Calculated properties

## Ir4CuPd3 (Fmm2)
r2SCAN results
mass per unit volume: 16.79 g/cm3
average nearest-neighbor distance: 2.683 Å
lattice parameter along the a axis: 5.433 Å
unit-cell parameter b: 8.804 Å
lattice parameter c: 9.527 Å
mean bond length between the Pd site and its 12 nearest neighbours: 2.724 Å

## Au2PbSb (P4/mmm)
r2SCAN results
mass per unit volume: 12.33 g/cm3
average nearest-neighbor distance: 2.894 Å
lattice parameter along the a axis: 4.102 Å
lattice parameter c: 5.788 Å
mean bond length between the Pb site and its 6 nearest neighbours: 2.898 Å

## Zr6RuSe (P-1)
r2SCAN results
mass per unit volume: 6.906 g/cm3
average nearest-neighbor distance: 2.604 Å
lattice parameter along the a axis: 5.362 Å
unit-cell parameter b: 5.922 Å
lattice parameter c: 6.023 Å
mean bond length between the Se site and its 6 nearest neighbours: 2.616 Å

## Sn3V3C4Ge2 (Pmm2)
r2SCAN results
mass per unit volume: 5.701 g/cm3
average nearest-neighbor distance: 2.185 Å
lattice parameter along the a axis: 3.290 Å
unit-cell parameter b: 3.363 Å
lattice parameter c: 18.48 Å
mean radius of the first coordination shell around the vanadium site: 1.954 Å

## V7W5 (Cmmm)
r2SCAN results
mass per unit volume: 12.26 g/cm3
average nearest-neighbor distance: 2.641 Å
lattice parameter along the a axis: 6.124 Å
unit-cell parameter b: 18.37 Å
lattice parameter c: 3.073 Å
mean radius of the first coordination shell around the vanadium site: 2.808 Å

## KNaBeGeF6 (R3)
r2SCAN results
mass per unit volume: 2.690 g/cm3
average nearest-neighbor distance: 1.818 Å
lattice parameter along the a axis: 5.543 Å
lattice parameter c: 17.93 Å
mean radius of the first coordination shell around the fluorine site: 1.662 Å

## La3Li3Bi4 (I-43d)
PBEsol results
mass per unit volume: 8.245 g/cm3
average nearest-neighbor distance: 2.885 Å
lattice parameter along the a axis: 10.09 Å
mean bond length between the Li site and its 8 nearest neighbours: 2.943 Å

## Zn2BiI (P4/mmm)
PBEsol results
mass per unit volume: 7.778 g/cm3
average nearest-neighbor distance: 2.912 Å
lattice parameter along the a axis: 4.136 Å
lattice parameter c: 5.823 Å
mean bond length between the Zn site and its 6 nearest neighbours: 2.920 Å

## Re2MoSe2Te4 (P3m1)
rVV10 results
mass per unit volume: 8.164 g/cm3
average nearest-neighbor distance: 2.688 Å
lattice parameter along the a axis: 3.578 Å
lattice parameter c: 20.86 Å
mean bond length between the Re site and its 6 nearest neighbours: 2.652 Å

## LaFeIrSi2 (F222), F222 order
r2SCAN results
mass per unit volume: 8.652 g/cm3
average nearest-neighbor distance: 2.479 Å
lattice parameter along the a axis: 5.792 Å
unit-cell parameter b: 10.12 Å
lattice parameter c: 17.40 Å

## TiTaS2Te2 (P3m1)
r²SCAN+D3(BJ) results
mass per unit volume: 6.589 g/cm3
average nearest-neighbor distance: 2.553 Å
lattice parameter along the a axis: 3.548 Å
lattice parameter c: 12.67 Å
mean bond length between the Ti site and its 3 nearest neighbours: 2.402 Å

## Ge3S5Se (R3)
r²SCAN+rVV10 results
mass per unit volume: 4.157 g/cm3
average nearest-neighbor distance: 2.413 Å
lattice parameter along the a axis: 5.958 Å
lattice parameter c: 17.82 Å
mean bond length between the Ge site and its 6 nearest neighbours: 2.430 Å

## Sr2PtIn3Ga4 (P-4m2)
r2SCAN results
mass per unit volume: 7.066 g/cm3
average nearest-neighbor distance: 2.851 Å
lattice parameter along the a axis: 4.570 Å
lattice parameter c: 11.18 Å
mean radius of the first coordination shell around the indium site: 2.719 Å

## Ni3Ag (Pm-3m)
r2SCAN results
mass per unit volume: 9.692 g/cm3
average nearest-neighbor distance: 2.581 Å
lattice parameter along the a axis: 3.651 Å
mean bond length between the Ni site and its 12 nearest neighbours: 2.581 Å

## CFN (P4/nmm)
HSE06+D3 results
mass per unit volume: 1.379 g/cm3
average nearest-neighbor distance: 1.188 Å
lattice parameter along the a axis: 4.484 Å
lattice parameter c: 5.393 Å
mean radius of the first coordination shell around the fluorine site: 1.256 Å

## SnSTe (R-3m)
rev-vdW-DF2 results
mass per unit volume: 5.769 g/cm3
average nearest-neighbor distance: 2.764 Å
lattice parameter along the a axis: 3.888 Å
lattice parameter c: 36.72 Å
mean bond length between the Sn site and its 3 nearest neighbours: 2.659 Å

## Ca2HgC3N6 (C2/m)
r2SCAN results
mass per unit volume: 3.845 g/cm3
average nearest-neighbor distance: 1.536 Å
lattice parameter along the a axis: 6.362 Å
unit-cell parameter b: 10.96 Å
lattice parameter c: 5.378 Å
∠(a, c) of the conventional cell: 112.6 degrees

## FeIn3 (P42/mnm)
r2SCAN results
remark: doubtful: a missing or small moment may come from starting with too little spin, or none
mass per unit volume: 7.985 g/cm3
average nearest-neighbor distance: 2.605 Å
lattice parameter along the a axis: 6.820 Å
lattice parameter c: 7.160 Å
mean bond length between the Fe site and its 9 nearest neighbours: 2.693 Å

## V3Cr2Al (P4/mmm)
r2SCAN results
mass per unit volume: 6.108 g/cm3
average nearest-neighbor distance: 2.505 Å
lattice parameter along the a axis: 2.969 Å
lattice parameter c: 8.753 Å
mean bond length between the Cr site and its 14 nearest neighbours: 2.700 Å

## CoSeS (Pmn21), spins alternating (110) planes
PBEsol results
mass per unit volume: 6.252 g/cm3
average nearest-neighbor distance: 2.271 Å

## Hf2TiSiO8 (P2/m)
r2SCAN results
mass per unit volume: 7.217 g/cm3
average nearest-neighbor distance: 1.911 Å
lattice parameter along the a axis: 4.602 Å
unit-cell parameter b: 3.035 Å
lattice parameter c: 9.243 Å
∠(a, c) of the conventional cell: 91.36 degrees

## VRhCoPd (Pmmm)
PBEsol results
remark: doubtful
mass per unit volume: 10.44 g/cm3
average nearest-neighbor distance: 2.592 Å
lattice parameter along the a axis: 3.661 Å
unit-cell parameter b: 3.670 Å
lattice parameter c: 3.778 Å
mean bond length between the Pd site and its 12 nearest neighbours: 2.619 Å

## ZnTe (R3m)
HSE06 results
mass per unit volume: 5.521 g/cm3
average nearest-neighbor distance: 2.660 Å
lattice parameter along the a axis: 4.339 Å
lattice parameter c: 32.04 Å
mean bond length between the Zn site and its 4 nearest neighbours: 2.661 Å
observed: ZnTe (zincblende, F-43m): density = 5.636 g/cm³

## BaAl2HfO6 (R32)
HSE06 results
mass per unit volume: 7.198 g/cm3
average nearest-neighbor distance: 1.989 Å
lattice parameter along the a axis: 5.329 Å
lattice parameter c: 13.11 Å
mean bond length between the Hf site and its 3 nearest neighbours: 2.050 Å